Compound	System	Theory	Remark	Ec,int from the path's maximum slope, forward direction [MV/cm]	Ec (intrinsic, max. path slope, backward) [MV/cm]
polar orthorhombic (Pca21) HfO2 with Lu on 3.12% of the cation sites and Nb on 3.12% of the cation sites	stress-free, one quasi-random Hf30LuNbO64 cell, uniform polarization reversal with oxygen crossing the cation planes, through Pbcm	r²SCAN	the same calculation in r2SCAN+rVV10 missed its lab check; real films switch at far lower fields	19.1	19.4
cerium-doped Hf₀.₅Zr₀.₅O₂ in the polar Pca2_1 phase, Ce on 6.25% of cation sites	biaxially strained (-3%) (111) film, single Hf₁₅Zr₁₅Ce₂O₆₄ SQS, coherent polarization reversal by exchange of the polar and nonpolar spacer layers	GGA-PBEsol	the same calculation in r2SCAN+rVV10 missed its lab check; real films switch at far lower fields	7.1	7.8
polar Pca2₁ orthorhombic ZrO₂	(001) film at -1% in-plane biaxial strain, single-domain switching via the tetragonal structure	r²SCAN	the same calculation in r2SCAN+rVV10 missed its lab check; real films switch at far lower fields	11.3	10.9
tin-doped ZrO₂ in the polar Pca2_1 phase, Sn on 3.12% of cation sites	zero stress, single Zr₃₁SnO₆₄ SQS, homogeneous polarization switching via the tetragonal phase	r²SCAN	the same calculation in r2SCAN+rVV10 missed its lab check; real films switch at far lower fields	10.8	9.7
o-Hf₀.₂₅Zr₀.₇₅O₂ (Pca2₁, polar) with 1.56% of O sites vacant and uncompensated	zero external stress, one special quasi-random Zr₂₄Hf₈O₆₃ cell, domain-wall-free switching with interchange of the spacer and polar layers	r2SCAN+rVV10	this method missed its lab check; real films switch at far lower fields	12.6	10.4
cation–anion codoped Pca2₁ ZrO₂ (Sc on 3.12% of cation sites, F on 1.56% of anion sites)	zero external stress, one special quasi-random Zr₃₁ScO₆₃F cell, domain-wall-free switching with interchange of the spacer and polar layers	r2SCAN+rVV10	this method missed its lab check; another path to the same state is lower; real films switch at far lower fields	17.7	14.4
wurtzite AlN with In on 8.33% of the cation sites	(0001) film at 0% biaxial strain, one quasi-random Al44In4N48 cell, uniform polarization reversal through the layered hexagonal structure	GGA-PBEsol	the same calculation in r2SCAN+rVV10 missed its lab check; real films switch at far lower fields	36.2	36.2
La-doped wurtzite AlN with La on 25% of cation sites	σ = 0, Al₃₆La₁₂N₄₈ SQS (one configuration), homogeneous P reversal, wurtzite → h-BN-like → inverted wurtzite	r2SCAN+rVV10	this method missed its lab check; real films switch at far lower fields	36.3	29.2
Ga-doped wurtzite Al₀.₇₅Sc₀.₂₅N with Ga on 8.33% of cation sites	(0001) thin film, in-plane biaxial strain +2%, one Al₃₂Sc₁₂Ga₄N₄₈ quasirandom supercell, homogeneous ferroelectric switching along the path through the planar h-BN-like configuration	r2SCAN+rVV10	this method missed its lab check; real films switch at far lower fields	19.7	19.1
In-doped wurtzite Al₀.₆₇Sc₀.₃₃N with In on 12.5% of cation sites	σ = 0, Al₂₆Sc₁₆In₆N₄₈ SQS (one configuration), homogeneous P reversal, wurtzite → h-BN-like → inverted wurtzite	GGA-PBEsol	the same calculation in r2SCAN+rVV10 missed its lab check; real films switch at far lower fields	11.4	11.2
vacancy-compensated La-doped Pca2₁ ZrO₂, La on 6.25% of cation sites and vacancies on 1.56% of O sites	zero stress, single Zr₃₀La₂O₆₃ SQS, homogeneous polarization switching via Pbcm, O ions crossing the cation planes	r2SCAN+rVV10	this method missed its lab check; real films switch at far lower fields	14.3	13.7
vacancy-compensated Mg-doped Pca2₁ HfO₂, Mg on 3.12% of cation sites and vacancies on 1.56% of O sites	(111)-oriented film at +2% epitaxial strain, biaxial, one Hf₃₁MgO₆₃ special quasirandom structure, uniform switching through the t-phase	GGA-PBEsol	the same calculation in r2SCAN+rVV10 missed its lab check; the tetragonal structure is distorted; real films switch at far lower fields	12.8	10.0
Y-doped wurtzite Al₀.₇₅Sc₀.₂₅N with Y on 8.33% of cation sites	(0001) thin film, in-plane biaxial strain +1%, one Al₃₂Sc₁₂Y₄N₄₈ quasirandom supercell, homogeneous ferroelectric switching along the path through the planar h-BN-like configuration	r2SCAN+rVV10	this method missed its lab check; real films switch at far lower fields	21.7	20.2
cation–anion codoped Pca2₁ HfO₂ (V on 3.12% of cation sites, N on 1.56% of anion sites)	zero external stress, one special quasi-random Hf₃₁VO₆₃N cell, domain-wall-free switching with interchange of the spacer and polar layers	GGA-PBEsol	the same calculation in r2SCAN+rVV10 missed its lab check; real films switch at far lower fields	14.4	13.6
In- and Nb-codoped o-ZrO₂ (Pca2₁), In at 3.12% and Nb at 3.12% of the cation sublattice	zero stress, single Zr₃₀InNbO₆₄ SQS, homogeneous polarization switching via the tetragonal phase	DFT-LDA	the same calculation in r2SCAN+rVV10 missed its lab check; real films switch at far lower fields	10.7	10.9
vacancy-compensated Ca-doped Pca2₁ Hf₀.₅Zr₀.₅O₂, Ca on 3.12% of cation sites and vacancies on 1.56% of O sites	ε = -3% (biaxial), (111) film, Zr₁₆Hf₁₅CaO₆₃ SQS supercell, uniform P reversal, oxygen moving across the cation planes via a Pbcm structure	GGA-PBEsol	the same calculation in r2SCAN+rVV10 missed its lab check; real films switch at far lower fields	15.8	18.0
O-doped wurtzite AlN with O on 6.25% of anion sites and charge-compensating vacancies on 2.08% of cation sites	unstressed, Al₄₇N₄₅O₃ simulation cell, collective (uniform) polarization switching through a layered hexagonal intermediate structure	r2SCAN+rVV10	this method missed its lab check; real films switch at far lower fields	30.4	30.4
vacancy-compensated Ca-doped Pca2₁ HfO₂, Ca on 3.12% of cation sites and vacancies on 1.56% of O sites	biaxially strained (+1%) (001) film, single Hf₃₁CaO₆₃ SQS, coherent polarization reversal by exchange of the polar and nonpolar spacer layers	GGA-PBEsol	the same calculation in r2SCAN+rVV10 missed its lab check; real films switch at far lower fields	25.4	18.1
polar orthorhombic (Pca21) HfO2 with La on 6.25% of the cation sites and Ta on 6.25% of the cation sites	stress-free, one quasi-random Hf28La2Ta2O64 cell, uniform polarization reversal with the polar and spacer layers swapping roles	DFT-LDA	the same calculation in r2SCAN+rVV10 missed its lab check; another path to the same state is lower; real films switch at far lower fields	16.3	17.1
tellurium-doped Hf₀.₅Zr₀.₅O₂ in the polar Pca2_1 phase, Te on 6.25% of cation sites	zero stress, single Hf₁₅Zr₁₅Te₂O₆₄ SQS, homogeneous polarization switching via Pbcm, O ions crossing the cation planes	r2SCAN+rVV10	this method missed its lab check; real films switch at far lower fields	17.3	17.4
vacancy-compensated Zn-doped Pca2₁ ZrO₂, Zn on 9.38% of cation sites and vacancies on 4.69% of O sites	zero stress, single Zr₂₉Zn₃O₆₁ SQS, homogeneous polarization switching via Pbcm, O ions crossing the cation planes	GGA-PBEsol	the same calculation in r2SCAN+rVV10 missed its lab check; real films switch at far lower fields	14.4	11.4
polar orthorhombic (Pca21) Hf0.5Zr0.5O2 with Ti on 6.25% of the cation sites	(111) film at 0% biaxial strain, one quasi-random Hf15Zr15Ti2O64 cell, uniform polarization reversal with the polar and spacer layers swapping roles	GGA-PBEsol	the same calculation in r2SCAN+rVV10 missed its lab check; another path to the same state is lower; real films switch at far lower fields	11.2	10.5
polar orthorhombic (Pca21) Hf0.5Zr0.5O2 with Y on 6.25% of the cation sites and compensating vacancies on 1.56% of the O sites	(001) film at -3% biaxial strain, one quasi-random Hf15Zr15Y2O63 cell, uniform polarization reversal with oxygen crossing the cation planes, through Pbcm	DFT-LDA	the same calculation in r2SCAN+rVV10 missed its lab check; real films switch at far lower fields	19.4	17.4
B-doped wurtzite Al₀.₆₇Sc₀.₃₃N with B on 16.7% of cation sites	(0001) thin film, in-plane biaxial strain -2%, one Al₂₄Sc₁₆B₈N₄₈ quasirandom supercell, homogeneous ferroelectric switching along the path through the planar h-BN-like configuration	DFT-LDA	the same calculation in r2SCAN+rVV10 missed its lab check; real films switch at far lower fields	30.6	23.7
silicon-doped HfO₂ in the polar Pca2_1 phase, Si on 6.25% of cation sites	zero stress, single Hf₃₀Si₂O₆₄ SQS, homogeneous polarization switching via Pbcm, O ions crossing the cation planes	r²SCAN	the same calculation in r2SCAN+rVV10 missed its lab check; real films switch at far lower fields	20.4	20.3
vacancy-compensated Sc-doped Pca2₁ Hf₀.₅Zr₀.₅O₂, Sc on 6.25% of cation sites and vacancies on 1.56% of O sites	biaxially strained (-3%) (111) film, single Hf₁₅Zr₁₅Sc₂O₆₃ SQS, coherent polarization reversal by exchange of the polar and nonpolar spacer layers	r²SCAN	the same calculation in r2SCAN+rVV10 missed its lab check; real films switch at far lower fields	9.5	7.1
titanium-doped HfO₂ in the polar Pca2_1 phase, Ti on 6.25% of cation sites	biaxially strained (+1%) (111) film, single Hf₃₀Ti₂O₆₄ SQS, coherent polarization reversal by exchange of the polar and nonpolar spacer layers	r2SCAN+rVV10	this method missed its lab check; real films switch at far lower fields	11.9	12.0
titanium-doped ZrO₂ in the polar Pca2_1 phase, Ti on 9.38% of cation sites	zero stress, single Zr₂₉Ti₃O₆₄ SQS, homogeneous polarization switching via the tetragonal phase	GGA-PBEsol	the same calculation in r2SCAN+rVV10 missed its lab check; real films switch at far lower fields	7.0	9.6
Ge-doped wurtzite GaN with Ge on 18.8% of cation sites and charge-compensating vacancies on 6.25% of cation sites	σ = 0, Ga₃₆Ge₉N₄₈ SQS (one configuration), homogeneous P reversal, wurtzite → h-BN-like → inverted wurtzite	r²SCAN	the same calculation in r2SCAN+rVV10 missed its lab check; real films switch at far lower fields	38.2	38.5
polar Pca2₁ orthorhombic HfO₂	stress-free, uniform polarization reversal with the polar and spacer layers swapping roles	DFT-LDA	the same calculation in r2SCAN+rVV10 missed its lab check; another path to the same state is lower; real films switch at far lower fields	22.8	22.8
titanium-doped HfO₂ in the polar Pca2_1 phase, Ti on 12.5% of cation sites	zero stress, single Hf₂₈Ti₄O₆₄ SQS, homogeneous polarization switching via Pbcm, O ions crossing the cation planes	DFT-LDA	the same calculation in r2SCAN+rVV10 missed its lab check; real films switch at far lower fields	16.7	16.6
Pca2_1 ZrO₂:(Y,Sc) with 3.12% Y and 3.12% Sc on the cation sublattice and 1.56% charge-compensating V_O on the O sublattice	zero stress, single Zr₃₀YScO₆₃ SQS, homogeneous polarization switching via the tetragonal phase	r²SCAN	the same calculation in r2SCAN+rVV10 missed its lab check; real films switch at far lower fields	8.4	7.3